* MoCr4Ir [F-43m]: DFT (r2SCAN) unscreened plasma frequency 3.52 eV, vF,rms 2.48 ×10⁵ m/s, product of electrical resistivity ρ and carrier mean free path λ 11.2 ×10⁻¹⁶ Ω m²
* K2ThP2 [P-3m1]: r2SCAN+rVV10 shifted to the HSE06 gap no(589 nm) 4.22, refractive index for 589 nm light polarised parallel to the c-axis 3.37